First-principles data

Q: What does harmonic transition-state theory on rev-vdW-DF2 give for the reaction SiHCl2* → SiHCl* + Cl* on Si-terminated ZrSi2(021) (axes c < a < b) (remark: this method missed its lab check on barriers)?
A: The log10 of the forward rate constant in s⁻¹ (200 °C) is 8.7, the log10 of the forward rate constant in s⁻¹ (300 °C) is 9.3, the log10 of the forward rate constant in s⁻¹ (400 °C) is 9.7 and the log10 of the backward rate constant in s⁻¹ (300 °C, per site at unit coverages) is 3.9.